First-principles data

formula  case  functional  remark  core-level In 3d binding-energy shift (relative to its element's mean in the defect-free film, highest of 16 sites) [eV]  scatter (1σ) of the core-level In 3d binding-energy shift (over 16 sites) [eV]  core-level O 1s binding-energy shift (relative to its element's mean in the defect-free film, mean over 64 sites) [eV]  core-level O 1s binding-energy shift (relative to its element's mean in the defect-free film, lowest of 64 sites) [eV]  core-level O 1s binding-energy shift (relative to its element's mean in the defect-free film, highest of 64 sites) [eV]  scatter (1σ) of the core-level O 1s binding-energy shift (over 64 sites) [eV]
amorphous InGaZnO4 of low density (4.75 g/cm³)  random atom, defect-free  r2SCAN ΔSCF  not checked against measurements; a learned potential made the glass  0.40  0.26  -0.04  -0.90  0.83  0.37